compound; space group; system; theory; remark; result
InGaZnO4 (amorphous); -; "In atom (with a share of the trapped electrons; neighbours O at 2.14, 2.16, 2.28 and 2.58 Å; nearest metal Zn at 2.55 Å; 3.28 Å from the defect) at interstitial H (charge -1; as a hydroxyl; nearest metals Zn at 2.5 Å, Ga at 2.6 Å, Ga at 2.6 Å, Zn at 2.7 Å and In at 3.0 Å)"; r2SCAN ΔSCF; "not checked against measurements; a learned potential made the glass; it may ionize in a larger cell; metals trap two of the electrons, and in HSE06 such forms are almost never as stable as charge +1; includes a lasting rearrangement of the glass; without the cell's charged background, about 0.2 eV higher per unit of positive charge"; ΔBE(In 3d) relative to the In mean in the defect-free film -0.55 eV
(CH3)3CNH* + O* → (CH3)3CN* + OH* step on the (110) surface of Mo; -; -; RPBE//rev-vdW-DF2; -; energy barrier measured from the isolated adsorbed reactants 1.05 eV
OH-terminated α-cristobalite SiO2(101) bearing 4.9 single Si–OH groups per square nanometer; -; "C atom (in C10H18HfNO; bonded to H, O and 2 C) of the adsorbed product of the step O-Hf(C5H5)(NMe2)2* + iPrOH → O-Hf(C5H5)(NMe2)(OiPr)* + HNMe2 (earlier: HfCp(NMe2)3 binds at O-H and loses NMe2 as HNMe2), coverage = 0.61/nm2"; HSE06 ΔSCF on r2SCAN+rVV10 geometries; "not checked against measurements; the product may have lower forms"; core-level C 1s binding-energy shift (relative to C bonded to H, O and 2 C in gaseous iPrOH) -0.36 eV
Ru(0001) with one hcp-bound O atom per four top-layer Ru atoms (2×2 periodicity); -; "C atom (bonded to 3 H and C; one of 3 alike) of intact adsorbed tBuCOOH, coverage = 0.99/nm2"; PBEsol ΔSCF on r2SCAN+rVV10 geometries; "its lab check passed, but had no case like this; the hole is probably overscreened in this small cell; a charge-transfer final state, so the main line may lie higher"; Fermi-referenced C 1s XPS binding energy calibrated to a single measured peak 285.38 eV
rock-salt AgF; Fm-3m, #225; r2SCAN-optimized geometry; r2SCAN + SOC; "its Fermi surface is small, so slight doping could change this greatly; it has a gap, or nearly one, in some functional, so may be no metal; the lattice has imaginary phonons at 295 K in one or more functionals"; mean Fermi velocity v_F 2.40 ×10⁵ m/s
monoclinic HfO2; -; C_O defect, charge +3, at a 3-fold site of O, C1 symmetry, local vibrational mode: the highest of 2; HSE06 at r2SCAN's lattice; its lab check passed, but had no case like this; harmonic vibrational wavenumber 1083 1/cm
Si; -; nearest-neighbor Sn_Si–C_i pair, charge state -1, total spin 1/2, point group approx. Cs; r2SCAN on HSE06 geometries; probably depends on the cell's size; "total net spin on carbon atoms 0.01 electrons; total net spin on silicon atoms 0.97 electrons; total net spin on tin atoms 0.02 electrons"